Calculated properties

## Ca<sub>3</sub>MgO<sub>4</sub> (space group Cmmm, orthorhombic), [001] axis strained uniaxially by +0.8%
r2SCAN meta-GGA results
longest distance from Ca to its first shell of neighbours: 2.406 Å
mean transverse strain: -0.184 %

## Ag<sub>2</sub>InGaF<sub>6</sub> (space group C2/m, monoclinic), at the lattice parameters of Ag<sub>2</sub>AuGaF<sub>6</sub>
HSE06 hybrid DFT results
remark: without LO-TO splitting
top optical phonon: 534 cm-1

## In<sub>5</sub>N<sub>3</sub>P<sub>2</sub> (space group R-3m, rhombohedral)
PET-OMat-S (machine-learned potential) results
lowest optical phonon at the zone centre (negative if imaginary): 55.06 cm⁻¹

## KLaSn<sub>2</sub>O<sub>6</sub> (space group C2/m, monoclinic)
DFT (PBEsol) results
computed band gap: 2.68 eV

## MnSi<sub>4</sub> (space group I4/mmm, tetragonal)
r2SCAN meta-GGA results
density of states within about 0.4 eV of the Fermi level: 0.349 states/eV per atom
spin polarisation near the Fermi level: -25.75 %
highest zone-centre vibration of the computed cell: 442.4 cm⁻¹
largest spin moment on one atom: 1.464 μB

## Ga2AlNP2 (space group I-4m2)
PET-OMAD-S (machine-learned potential) results
bulk modulus: 103 GPa

## LaPdZnSi<sub>2</sub> (space group I-4m2, tetragonal)
WC results
computed band gap: 0.00 eV

## EuSb2O4I (space group P4/mmm)
MACE-MPA-0 (machine-learned potential) results
remark: without LO-TO splitting
top optical phonon: 470 cm-1

## GaAl<sub>5</sub>N<sub>3</sub>P<sub>3</sub> (space group P3m1, trigonal)
PET-OMat-S (machine-learned potential) results
energy of formation: -0.69 eV/atom

## Cu<sub>2</sub>ZnCl<sub>4</sub> (space group I-42m, tetragonal)
r2SCAN meta-GGA results
hole mass (harmonic mean over directions): 1.970 m_e
shear modulus (Hill average): 9.83 GPa
Young's modulus (Hill average): 26.14 GPa
elastic constant C11: 31.61 GPa
elastic constant C12: 19.69 GPa

## Mg<sub>5</sub>ZnO<sub>6</sub> (space group P-3m1, trigonal)
DFT-LDA results
computed smallest direct gap: 3.517 eV

## NiAgIn<sub>4</sub> (space group P4/mmm, tetragonal)
DFT-LDA results
energy of formation: -0.12 eV/atom

## InGa<sub>2</sub>Al<sub>3</sub>As<sub>6</sub> (space group P3m1, trigonal), biaxially strained by +4.5% in the (0001) plane, cell otherwise fixed
PBEsol+D3(BJ) results
computed smallest direct gap: 0.229 eV

## Mg2Sc6C (space group Fm-3m)
r2SCAN meta-GGA results
energy of formation: -0.26 eV/atom

## MgTlSb (space group P4/nmm, tetragonal)
PET-OMAD-S (machine-learned potential) results
shear modulus (Hill average): 7.55 GPa
Young's modulus (Hill average): 20.95 GPa
elastic constant C11: 51.24 GPa
elastic constant C12: 24.93 GPa
elastic constant C13: 23.26 GPa
elastic constant C33: 38.55 GPa

## Mn<sub>2</sub>FePb (space group P4/mmm, tetragonal)
r2SCAN meta-GGA results
computed band gap: 0.00 eV